Simulation summary

WTiHf₂O₈ [Pmmm, #47] by MACE-MPA-0 (machine-learned potential) => volume 12.2 Å³ per atom
SnGeTe2, sheet, +1% biaxial strain in its plane by revPBE (remark: doubtful) => electron affinity 3.26 eV
PbSn₂Si₅ [Pm, #6], +3.6% biaxial strain in (001), no Poisson relaxation by PBE => mean distance to the nearest neighbour 2.509 Å, shortest distance from Pb to its first shell of neighbours 2.718 Å, longest distance from Pb to its first shell of neighbours 2.948 Å
VSe [Cmcm], +3% biaxial strain in the (001) plane by PBE => largest spin moment on one atom 2.775 μB
Mn₄Ca₄P₃ [Cmcm, #63] by PBE => energy of formation -0.45 eV per atom
cadmium chromate [I4₁/amd, #141] by PBE => calculated smallest direct gap 2.217 eV
Cd2ZnSTe2 [Imm2], +1% biaxial strain in the (001) plane by LDA => calculated band gap 0.58 eV
PbSnSbBi [R3m, #160], under an applied pressure of 0.5 GPa by PBE => volume 34.2 Å³ per atom
TaNbMo3 [Cm] by PET-MAD-S 1.6 (machine-learned potential) => shear modulus (Hill average) 79.45 GPa, Young's modulus (Hill average) 206.0 GPa, Poisson's ratio (Hill average) 0.296, longitudinal speed of sound in a polycrystal 4.943 km/s, transverse speed of sound in a polycrystal 2.659 km/s, elastic Debye temperature 346.4 K
ordered In₀.₇₅Ga₀.₂₅As [R3m, #160] by PBEsol => lowest optical phonon at the zone centre (negative if imaginary) 35.35 cm⁻¹
CuInH₂O₂ [P4̄m2, #115], under an applied pressure of 2 GPa by PBE+D3(BJ) (remark: doubtful) => density of states within about 0.2 eV of the Fermi level 0.094 states/eV per atom
NaCl-type hafnium carbide, (001)-plane biaxial strain: -3% by PBE => calculated band gap 0.00 eV